First-principles data

Q: What does r2SCAN give for Li2RhSi2 (I41/amd)?
A: The ΔHf is -0.42 eV/atom.